{"compound": "USn", "space_group": "Pm-3m, cubic", "method": "DFT-r2SCAN", "magnetic moment per atom [μB/atom]": 1.82}
{"compound": "LaCr2Si2", "space_group": "I4/mmm, tetragonal", "method": "MACE-MPA-0 (machine-learned potential)", "remark": "not the ground state; doubtful: it relaxed to a cell whose proportions differ from the given one's by over 8%", "ΔEf [eV atom⁻¹]": -0.35}
{"compound": "Sr2NiO3F", "space_group": "P4/nmm", "method": "r²SCAN+rVV10", "electronic density of states near the Fermi level (within about 0.4 eV) [states/eV per atom]": 0.217, "degree of spin polarisation around EF [%]": 54.71, "largest atomic spin magnetic moment [Bohr magnetons]": 0.871}
{"compound": "Ta2GaSe2", "space_group": "R-3m, rhombohedral", "system": "ε_biax = -1.5% in the (0001) plane", "method": "r²SCAN+D3(BJ)", "lattice parameter along the a axis [Å]": 3.213, "c lattice constant [Å]": 32.14, "mass density [g/cc]": 10.22, "mean nearest-neighbor separation [Å]": 2.583, "shortest Se–X distance (X in the first shell) [Å]": 2.534, "longest center-to-vertex distance in the Se coordination polyhedron [Å]": 2.534}